Simulation summary

| Crystal | Symmetry | Case | Functional | Result |
|---|---|---|---|---|
| tetragonal yttrium nickel zinc silicide (YNiZnSi₂) | I4̄m2 | (100) face, 3.9 Å thick layer | r²SCAN | calculated band gap 0.00 eV |
| monoclinic strontium calcium selenide (SrCa₅Se₆) | C2/m | (010) face, 12.6 Å thick layer | HISS | ionization potential 5.24 eV |
| tetragonal intermetallic Pt₂CuAl | P4/mmm | silver replacing copper, site fraction 1/8 | MVS | density of states within about 0.4 eV of the Fermi level 0.214 states/eV per atom |
| Al5Ga3N4P4 | P1 | - | rSCAN | calculated band gap 0.67 eV |